According to r2SCAN+rVV10, the reaction O-AlEt2* + O3 → O-AlEt(OOOEt)* (oxidant's insertion; following O-H* + AlEt3 → O-AlEt2* + C2H6; the grafted Al is bonded to one O and one OH of the surface) on α-cristobalite SiO2(101) with 4.9 single silanols per nm² (1.63 nm² cell) (remark: its electronic state is in doubt) has a Bader partial charge of the reacting aluminum atom at the transition state of 2.47 e and a Bader partial charge of the reacting carbon atom at the transition state of -0.50 e.